Computed values

formula, space group, case, theory, remark, electron band mass [mₑ], measured
SrPbZr2O6 (strontium lead zirconium oxide), I-42m, -, r²SCAN, doubtful, 0.51, -
NaScZr2O6, P4/mmm, -, PBE, doubtful, 0.79, -
WMoS3Se, P3m1, "+2% biaxial strain in the (0001) plane, other dimensions held", GFN1-xTB (tight binding), -, 0.80, -
ordered Ge0.3Si0.7, Cm, -1.6% axial strain in the [010] direction, r²SCAN, -, 0.26, -
CSi2O6, C222, -, PBE, -, 0.54, -
Hf2SnSiO8, I-4m2, -, r²SCAN+D3(BJ)-ATM, -, 0.58, -
21R-SiC, R3m, +2% biaxial strain in the (0001) plane, PBEsol, -, 0.41, "unstrained SiC (α, P63mc): electron mass = 0.6 m_e (averaged effective mass)"
PbHgI4 (lead mercury iodide), R-3m, -, LDA, -, 0.42, -
Ti2Si3C5, P3m1, "+1% uniaxial deformation along [0001], cell otherwise fixed", PBE, doubtful, 0.96, -
TaNbO5 (tantalum niobium oxide), P2_1/m, shear strain of +2.25% between the [010] and [100] directions, PBEsol, -, 0.61, -
HgAl2S4 (mercury aluminum sulfide), I-4, -, SCAN, -, 0.28, -
HfGeO4, P-42_1m, biaxially strained by +2.4% in the (001) plane, PBEsol, -, 0.39, -
BaSrTiPbO6, Pmm2, "+2.4% biaxial strain in the (001) plane, other dimensions held", PBE, -, 0.70, -
HfMoO5 (hafnium molybdenum oxide), Pm, -1.5% axial strain in the [100] direction, PBE, doubtful, 1.03, -
SnZnSe2 (tin zinc selenide), P-6m2, -, rVV10, doubtful: the gap is so narrow that the bands may be inverted, 0.44, -
TiSiC2, P63mc, -, PBEsol, -, 0.66, -
Ca3AsPO8, R3m, -, PBEsol, -, 0.50, -
AgCu3O2 (silver copper oxide), Cmce, biaxially strained by +2% in the (001) plane, LDA, -, 0.89, -
MgZn2S3 (magnesium zinc sulfide), Pmn2_1, -, LDA, -, 0.19, -
WMoTe4, Pmma, -, LDA, doubtful, 0.48, -
SnGe3Si2N8, Pm, +1.6% uniaxial strain along [100], mBJ, -, 0.36, -
cubic SrTiO3, Pm-3m, biaxially strained by -4.5% in the (111) plane, RPBE, -, 0.53, "SrTiO3 (Pm-3m): electron mass = 1.3 m_e (density-of-states, degenerate n-type, Schottky barrier tunnelling)"
ScCu2GaO4 (scandium copper gallium oxide), P-3m1, "biaxially strained by +3% in the (0001) plane, cell otherwise fixed", PBEsol+U, -, 0.41, -
ScSbSe2Te, R3m, -, LDA (VWN), -, 0.53, -